Simulation summary

Si, N_Si–Al_Si complex, charge -1, spin 1/2, about Cs symmetry, nucleus: Si with 4 Si at 2.36 Å, 5.87 Å from the atom with the most spin by DD-PBE0 on HSE06 geometries → N↑ − N↓ in the atom's Voronoi cell 0.017 electrons
SiF₂ + NCO dissociation channel of the isolated SiF₂(NCO) molecule by PBE0-D3(BJ)//ωB97X-D3(BJ) (remark: not checked against measurements) → bond dissociation energy (BDE) at 0 K 3.13 eV
amorphous SiO2 with 4.1 OH per nm², reaction O-H* + MoO2Cl2 → O-MoO2Cl* + HCl at a full inhibitor layer of ethanol (bound by EtOH + OH* → C2H5O* + H2O; 3.4 per nm²), 1.45 nm² cell by r2SCAN+rVV10 (remark: not checked against measurements; one patch of a glass that a learned potential made; the slab has a lower form) → apparent barrier (transition state vs. separated reactants) 0.62 eV, ETS − EIS, with the adsorbed state as initial state (IS) 1.19 eV, energy of the adsorbed products relative to the separated reactants 0.11 eV, energy of the separated products relative to the separated reactants 0.07 eV
a shorted capacitor of tetragonal (P4mm) BaTiO3 (001) between RuO2-ended SrRuO3(001) electrodes, 21 cation planes thick, ending in BaO, cubic perovskite SrRuO3 strained to fit the film, abrupt single-domain model, planes counted from the interface that the polarization points away from by r2SCAN+rVV10 (remark: not checked against measurements) → polar cation–anion offset (out of plane, cation plane no. 1) 0.05 Å, polar cation–anion offset (out of plane, cation plane no. 2) 0.09 Å, polar cation–anion offset (out of plane, cation plane no. 3) 0.08 Å, polar cation–anion offset (out of plane, cation plane no. 4) 0.10 Å, polar cation–anion offset (out of plane, cation plane no. 5) 0.08 Å, polar cation–anion offset (out of plane, cation plane no. 6) 0.10 Å
gas-phase dissociative ionization e⁻ + GaEt → Ga⁺ + C2H5 + 2 e⁻ by CCSD(T)//ωB97X-D3(BJ) (remark: not checked against measurements) → minimum energy thermochemically required for the reaction at 0 K 8.41 eV
dissociation of adsorbed Mo(PF₃)₃ into adsorbed Mo(PF₃)₂ and PF₃ on the Si-terminated Mo₃Si(110) surface by RPBE//rev-vdW-DF2 → transition-state energy relative to the adsorbed reactant 1.14 eV
rhombohedral YOF in R3̄m, point defect As_Y, optimal growth conditions for doping, As at 0 eV and Y at -6.44 eV on a chemical-potential scale where the pure elements are 0 by r2SCAN with HSE06 band edges (remark: not checked against measurements) → formation energy E_f of the defect with charge +2 for a Fermi level at the top of the valence band -3.49 eV, formation energy E_f of the defect with charge +1 for a Fermi level at the top of the valence band -0.81 eV, formation energy E_f of the defect with charge 0 for a Fermi level at the top of the valence band 1.45 eV, formation energy E_f of the defect with charge -1 for a Fermi level at the top of the valence band 6.39 eV, formation energy E_f of the defect with charge -2 for a Fermi level at the top of the valence band 11.11 eV, defect formation energy E^f for a mid-gap Fermi level 1.45 eV
SiBCN glass (H atomic fraction 8%, model stoichiometry Si₂₈B₂₄N₅₄C₈H₁₀), reaction Si-N + NH3 → Si-NH2 + H-N of one molecule with one Si-N bond, cleavage of one 1.71 Å bond selected for a low-lying TS, attacked Si coordinated to 2 N and 1 C, departing N to 3 Si at 112° and 114° relative to the cleaved bond by r2SCAN on r2SCAN+rVV10 geometries (remark: not checked against measurements; the glass is a bond-switching model; this glass's gap and easiest reactions may be those of defects) → pre-reaction complex (PRC) formation energy from the free gas molecule and the empty glass host -1.61 eV
B-substituted wurtzite Al₀.₆₇Sc₀.₃₃N (8.33% cation-site substitution), film orientation (0001), -2% biaxial strain, Al₂₈Sc₁₆B₄N₄₈ simulation cell, one quasi-random structure by r2SCAN+rVV10 → cell volume per cation 22.07 Å^3, c/a ratio 1.585, ū (cell-averaged internal parameter) 0.3935, mean in-plane stress (tensile positive) -6.3 GPa
the gas-phase dissociative electron attachment e⁻ + i-C4H10 → iPr⁻ + CH3, parent molecule: isobutane by ωB97M-V//ωB97X-D3(BJ) (remark: not checked against measurements) → minimum energy thermochemically required for the reaction at 0 K 3.98 eV
the gas-phase dissociative electron attachment e⁻ + In(O2CH) → In + O2CH⁻ by CCSD(T)//ωB97X-D3(BJ) (remark: not checked against measurements) → minimum energy thermochemically required for the reaction at 0 K 1.03 eV
amorphous In-Ga-Zn oxide (In:Ga:Zn = 1:1:4), O atom (of a hydroxyl; neighbours Ga at 1.92 Å (which has 4 O), Zn at 2.09 Å (4 O), Zn at 2.14 Å (4 O); H at 1.004 Å; 1.0 Å from the defect) at interstitial H (charge +1; as a hydroxyl; nearest metals Ga at 2.5 Å, Zn at 2.5 Å, Zn at 2.5 Å, Zn at 2.6 Å and Zn at 2.9 Å) by LAK on r2SCAN geometries (remark: such values missed their lab check; a learned potential made the glass) → oxygen-17 quadrupolar coupling C_Q -4.68 MHz, EFG tensor asymmetry 0.27
gaseous CoI3⁺, quartet, rearranged, cation of: cobalt triiodide by ωB97X-D3(BJ) → d_min(Co–I) 2.344 Å
an isolated pair of neutral Na and P atoms, lowest electronic state found, classical scattering by the repulsive part of the potential, by centre-of-mass energy by scalar-relativistic Hartree-Fock (remark: not checked against measurements) → momentum transfer cross-section σmt at a collision energy of 100 eV 2.43 Å², momentum transfer cross-section σmt at a collision energy of 300 eV 1.35 Å², momentum transfer cross-section σmt at a collision energy of 1000 eV 0.595 Å², momentum transfer cross-section σmt at a collision energy of 3000 eV 0.234 Å²
amorphous In-Ga-Zn-O (In:Ga:Zn = 2:1:1), O atom (neighbours Zn at 1.90 Å (which has 3 O), In at 2.10 Å (4 O), Ga at 2.16 Å (4 O), In at 2.37 Å (6 O); 2.61 Å from the defect) at an O vacancy (charge +1; the missing O was bonded to 1 In, 1 Ga and 1 Zn; nearest metals Ga at 1.8 Å, In at 2.3 Å, Zn at 2.6 Å, Ga at 3.4 Å and Zn at 3.5 Å) by r2SCAN (remark: not checked against measurements; a learned potential made the glass; it may ionize in a larger cell; this form is never the stable one in HSE06) → ¹⁷O isotropic hyperfine coupling constant -122 MHz, ¹⁷O HFC tensor principal value of least magnitude -106 MHz, principal ¹⁷O hyperfine coupling constant of intermediate magnitude -107 MHz, oxygen-17 principal hyperfine parameter A of largest magnitude -154 MHz
3-atom Cu cluster on clean W₂N(001) in the tetragonal β-Mo₂N structure type, most stable configuration found, no reaction with the surface by r2SCAN+rVV10 (remark: this method missed its lab check; the program warned about an electronic state; the slab's magnetism may be an artefact; the surface is metastable, as it has a lower form) → Eb = [n E_adatom/slab − E_cluster/slab − (n − 1) E_slab]/n -0.01 eV, single-atom removal energy, referenced to an isolated adatom on the surface 0.52 eV
SrTiO₃–SrHfO₃ perovskite superlattice with (111) orientation, cation planes per layer: 1/3, stress: 0, space group: P21/c, axes: pseudocubic, a ≤ b ≤ c by PBEsol on r2SCAN+rVV10 geometries (remark: this method missed its lab check) → high-frequency dielectric constant along a 4.82, clamped-ion permittivity along the b axis 4.82, clamped-ion dielectric constant in the c direction 4.82
V_S in free-standing monolayer 2H-MoS₂ by HSE06 → thermodynamically stable charge state with the Fermi level at mid-gap 0.00 e, maximum stable defect charge q_max 0.00 e, minimum stable defect charge q_min -1 e
reaction CH* → C* + H* on Si-terminated tetragonal MoSi2(112) by rev-vdW-DF2 (remark: this method missed its lab check; the surface itself rearranges) → transition-state energy relative to the adsorbed reactant 1.88 eV
gas-phase reaction RuCp2 + Si(OH)4 → Ru(OSi(OH)3)Cp + CpH, second reactant: a molecular model of a silanol, in a model with no Si-H; surface modeled: silica by transition-state theory with Eckart tunneling on PW6B95-D3(BJ)//ωB97X-D3(BJ) (remark: not checked against measurements) → log10 of the high-pressure-limit rate constant (cm³ molecule⁻¹ s⁻¹) at 100 °C -41.2, log10 of the high-pressure-limit rate constant (cm³ molecule⁻¹ s⁻¹) at 200 °C -35.5, log10 of the high-pressure-limit rate constant (cm³ molecule⁻¹ s⁻¹) at 300 °C -31.8, log10 of the high-pressure-limit rate constant (cm³ molecule⁻¹ s⁻¹) at 400 °C -29.2
gaseous NI3 by PBE0-D3(BJ) → electric dipole moment 0.60 D, HOMO energy level -7.06 eV, calculated ε_LUMO − ε_HOMO 3.08 eV, zero-point energy (ZPE) 11.2 kJ mol⁻¹, S⦵(298 K) 354 J/(mol K), harmonic frequency of the mode with the highest IR intensity 574 cm-1
hydroxylated monoclinic HfO₂(1̄11) with 2.3×10¹⁴ cm⁻² terminal and 2.3×10¹⁴ cm⁻² bridging OH groups, reaction O-Hf(NEtMe)3* + O → O-Hf(NEtMe)2(NMeCHMe)* + OH (hydrogen abstraction by a radical; following O-H* + Hf(NEtMe)4 → O-Hf(NEtMe)3* + HNEtMe; the grafted Hf is bonded to two O of the surface), 1.31 nm² surface cell by ωB97M-V//r2SCAN+rVV10 (remark: not checked against measurements) → overall reaction energy, from separated reactants to separated products -0.47 eV, reaction energy at the most stable site found, from separated reactants to separated products -0.52 eV
zinc-blende InP in F-43m, Er on In's site, neutral, 1e20 defects/cm³ by HSE06 (partly with r2SCAN force constants) + T-matrix and Boltzmann transport (remark: the same calculation in r2SCAN missed its lab check) → suppression of the phonon thermal conductivity at room temperature 61 %, extra thermal resistivity at room temperature 22 m K/kW
elementary step CH₃C(CH)OH* → CH₃C(CH)O* + H* at the Ni/Si-terminated (111) surface of NiSi by RPBE//rev-vdW-DF2 → transition-state energy relative to the adsorbed reactant 0.74 eV